Computed values

ωB97X-D3(BJ) predicts that gaseous Te(NH2)⁻ (singlet, anion of: amidotellurium) has a R_Te–N of 2.125 Å.
PBE0-D3(BJ) predicts that gaseous Te(hmds)2 (hmds: bis(trimethylsilyl)amido) has an interatomic distance between the central tellurium atom and the nitrogen atom of the ligand of 2.032 Å, an intrinsic atomic orbital (IAO) charge of the central Te atom of 0.65 e and a Bader charge of the central Te atom of 0.92 e.
PBE0-D3(BJ) predicts that gaseous Te(NH2)2 has an interatomic distance between the central tellurium atom and the nitrogen atom of the ligand of 2.007 Å, an intrinsic atomic orbital (IAO) charge of the central Te atom of 0.62 e and a Bader charge of the central Te atom of 0.92 e.